Computed values

crystal & case & theory & net unpaired spin inside the atomic Voronoi polyhedron [electrons] \\
\hline
silicon & $\mathrm{C_{Si}}$–$\mathrm{Sb_{Si}}$ center, charge 0, spin 1/2, about C3v symmetry, nucleus: Si with 4 Si at 2.35 to 2.37 Å, 3.49 Å from the atom with the most spin, mean of 3 alike & r2SCAN on HSE06 geometries & 0.015 \\